First-principles data

According to BEEF-vdW, orthorhombic SrMg3S4 in Cmmm has a hole effective mass (harmonic mean over directions) of 0.573 m_0, a shear modulus (VRH average) of 40.55 GPa, a Hill-averaged Young's modulus of 100.6 GPa, a Poisson's ratio (Voigt–Reuss–Hill average) of 0.240 and a speed of sound (longitudinal, polycrystalline) of 6.365 km/s.
At the SOGGA11 level, ZrTa3Si4Te4 in I4mm shows a near-Fermi-level density of states (DOS, window half-width ≈ 0.4 eV) of 0.391 states/eV per atom.
According to LDA, rhombohedral BTO ((10-10)-plane biaxial strain: +2%) has a calculated smallest direct gap of 2.827 eV. Measurements on unstrained BaTiO3 (tetragonal, P4mm) find a smallest direct gap of 3.13 eV (single crystal, 298 K, from k^2 extrapolation, optical absorption edge).
At the r²SCAN level, cubic NaMgSb in F-43m shows a heat of formation of -0.59 eV/atom.
At the PBEsol level, orthorhombic Ag2GeTe2O in Cmc2_1 shows an atomic volume of 25.2 A^3/atom.
At the MACE-MPA-0 (machine-learned potential) level, monoclinic ordered GdCoSi1.5Ge1.5 in C2 shows a bulk modulus of 125 GPa.
At the PET-OMAD-S (machine-learned potential) level, hexagonal Ti2WC2Si in P6_3mc shows a single-crystal elastic constant C44 of 174.2 GPa, a Poisson's ratio (Voigt–Reuss–Hill average) of 0.254, a speed of sound (longitudinal, polycrystalline) of 6.803 km/s, a vt (polycrystal) of 3.907 km/s and a θD from the mean sound velocity of 569.6 K.
According to r²SCAN, orthorhombic Cs2P2SO5 in Imm2 ((001)-plane biaxial strain: +1%) (remark: without LO-TO splitting) has an ω_max(Γ) of 1254 cm-1.
At the SevenNet-l3i5 (machine-learned potential) level, AgSc3As2Se2 in P-4m2 shows a bulk modulus of 44 GPa.
At the vdW-DF-cx level, tetragonal LaSc2In3 in P4/mmm shows a near-Fermi-level density of states (DOS, window half-width ≈ 0.4 eV) of 0.805 states/eV per atom.
According to vdW-DF-cx, rhombohedral CaPdH2 in R-3m has a frequency of the lowest Γ-point optical mode (negative values denote imaginary frequencies) of 135.1 cm-1.
According to r²SCAN, K2RbScI6 in R3 (remark: doubtful) has an electron effective mass m* of 3.91 m_0.
According to PBEsol, HfTiCu in I4mm has a heat of formation of -0.13 eV/atom.
According to PBEsol, rhombohedral YAuSe2 in R-3m has a frequency of the lowest Γ-point optical mode (negative values denote imaginary frequencies) of 50.00 cm-1, an orientationally averaged electronic relative permittivity εr,∞ of 7.025, a polarization-averaged long-wavelength refractive index of 2.650 and a birefringence (ne − no) of 0.497.
At the r²SCAN level, La2CoNiSe6 in R-3 shows an atomic volume of 21.6 A^3/atom.
According to PBEsol, trigonal Sr3Cu2Mg2P4 in P-3m1 has a heat of formation of -0.90 eV/atom.